FeNbO₃ (R3̄, no. 148) by DFT (r2SCAN) -> density of states within about 0.2 eV of the Fermi energy 0.388 states/eV per atom, spin polarization ratio near the Fermi energy -98.17 %, maximum local spin moment 3.599 Bohr magnetons
Mg2Zn3Se3Te2 (Cm) by DFT (r2SCAN) -> volume 26.5 A^3/atom
HfSiGe₂O₈ (C2/m, no. 12) by MACE-MPA-0 (machine-learned potential) -> GH 126.6 GPa, VRH-averaged elastic modulus E 317.8 GPa, νH 0.255, polycrystalline longitudinal sound velocity 7.574 km/s, transverse elastic wave velocity in the polycrystal 4.341 km/s, Debye characteristic temperature from elastic data 669.0 K
Ti5Fe4Au (P4/mmm) by DFT-PBEsol -> single-crystal elastic constant C33 290.6 GPa, single-crystal elastic constant C44 72.69 GPa, νH 0.322, polycrystalline longitudinal sound velocity 6.002 km/s, transverse elastic wave velocity in the polycrystal 3.076 km/s, Debye characteristic temperature from elastic data 433.8 K